| Crystal | Space group | System | Method | Remark | Result |
|---|---|---|---|---|---|
| CuNi$_2$Co$_7$ | #156 | Ru$_\text{Co}$ (site 4 of 7), 4.76% Ru | r²SCAN | - | density of electronic states g(E) within roughly 0.4 eV on either side of the Fermi level 0.771 states/eV per atom; spin polarization P close to the Fermi level -57.39 %; total spin moment per cell 41.31 μ_B; maximum site-projected spin moment 1.936 μ_B |
| ordered Ta$_{0.8}$Nb$_{0.2}$Ir | #123 | - | r2SCAN-L | - | density of electronic states g(E) within roughly 0.2 eV on either side of the Fermi level 0.782 states/eV per atom |
| NaC (sodium carbide) | #71 | Mg$_\text{Na}$, 1 in 16 | WC | doubtful | total spin moment per cell 0.067 μ_B; maximum site-projected spin moment 0.006 μ_B |
| BaAgSbSe3 | P21/m | (010) surface, 12.7 Å film | HISS+SOC | - | computed direct band gap 1.876 eV |
| ordered Ge$_{3.5}$Si$_{2.5}$C | #160 | V$_\text{Ge}^{×}$ (site 7 of 7), 42-atom cell, from the pure elements | r²SCAN | - | defect formation enthalpy ΔH$_f$ 2.8 eV |
| ordered In$_{0.2}$Ga$_{0.4}$Al$_{0.4}$N (110) surface | #107 | 4.3 Å film | r²SCAN | - | surface energy σ 1.0 J/m² |
| GaZnMg (11$\bar{2}$0) surface | #187 | 8.7 Å film | r²SCAN | - | work function φ 4.3 eV |
| In$_3$FeSc$_3$Ge$_2$ | #189 | - | PET-OMat-S (machine-learned potential) | - | lowest zone-centre optic mode frequency (negative when imaginary) 93.57 cm^-1 |
| PtZrSe$_2$Te$_2$ | #156 | As$_\text{Se}$ (next to 3 Zr), 1 in 8 | TM | - | density of electronic states g(E) within roughly 0.4 eV on either side of the Fermi level 0.214 states/eV per atom |
| Sr$_3$V$_2$O$_8$ (strontium orthovanadate) | #166 | Na$_\text{Sr}$ (10-fold site), 1 in 6 | r2SCAN+D3(BJ)-ATM | - | total spin moment per cell 1 μ_B; maximum site-projected spin moment 0.164 μ_B |
| Nb$_2$Ta$_2$CN | #156 | - | r²SCAN | - | formation energy -0.8 eV per atom |
| Au$_4$PdY | #160 | Cd$_\text{Au}$ (6-fold site), 25% Cd | r²SCAN | - | density of electronic states g(E) within roughly 0.4 eV on either side of the Fermi level 0.401 states/eV per atom |